Computed values

crystal	symmetry	method	remark	enthalpy of mixing ΔH_mix from the Pmm2 end members TaWCo6 and NbWCo6 [meV per atom]
TaNbW2Co12	No. 42	r2SCAN meta-GGA	doubtful	-0.022